HfIrGe (hafnium iridium germanide) [Pnma, orthorhombic] by r²SCAN -> absolute value of the nuclear quadrupole coupling constant of iridium 174 MHz, highest ν_NQR(Ir) 93.1 MHz, asymmetry parameter η of the Ge EFG tensor 0.80
KHgCoCl₅ (potassium mercury cobalt chloride) [C2/c, monoclinic] by r2SCAN+U+rVV10 -> absolute value of the nuclear quadrupole coupling constant of mercury 208 MHz, highest ν_NQR(Hg) 105 MHz
Ca2Ag5Au4 [Fmmm] by r²SCAN -> absolute value of the nuclear quadrupole coupling constant of gold 259 MHz, highest ν_NQR(Au) 130 MHz
Zr₂Ir₃Al intermetallic [P6₃/mmc, hexagonal] by r²SCAN -> absolute value of the nuclear quadrupole coupling constant of iridium 467 MHz, highest ν_NQR(Ir) 245 MHz
Zr₂TiAu intermetallic [Ama2, orthorhombic] by r²SCAN -> absolute value of the nuclear quadrupole coupling constant of gold 13.6 MHz, highest ν_NQR(Au) 7.75 MHz
VPd₅Au₂ intermetallic [Pbam, orthorhombic] by r²SCAN -> absolute value of the nuclear quadrupole coupling constant of gold 88.6 MHz, highest ν_NQR(Au) 44.4 MHz
Na₂HgTe₂ (sodium mercury telluride) [Ibam, orthorhombic] by r2SCAN+rVV10 -> absolute value of the nuclear quadrupole coupling constant of mercury 49.5 MHz, highest ν_NQR(Hg) 27.9 MHz
BiAuS₂ (bismuth gold sulfide) [P2/c, monoclinic] by r2SCAN+rVV10 -> absolute value of the nuclear quadrupole coupling constant of gold 649 MHz, highest ν_NQR(Au) 326 MHz